DFT results

## NbTi3Si2Ge2 (space group Pmm2), +0.8% biaxial strain in the (001) plane
PET-MAD-S 1.6 (machine-learned potential) results
strain energy: 1.079 meV/atom
mean biaxial stress (tension positive): 1.415 GPa

## Hf2ZrNbO8 (space group Amm2, orthorhombic), shear strain of +1.5% between the [001] and [010] directions
PET-OMat-S (machine-learned potential) results
strain energy: 0.226 meV/atom
shear stress: 0.395 GPa

## calcium dichloride (CaCl2), two-dimensional (2D) nanosheet, +3% in-plane uniaxial strain perpendicular to the shortest lattice vector, other dimensions fixed
SevenNet-l3i5 (machine-learned potential) results
strain energy: 3.128 meV/atom
uniaxial membrane stress (negative in compression): 0.665 N/m

## ScInN2 (space group P4/mmm, tetragonal), ε = +3.6% along [110], all other strain components zero
PET-OMat-S (machine-learned potential) results
strain energy: 13.25 meV/atom
uniaxial normal stress (compression negative): 8.818 GPa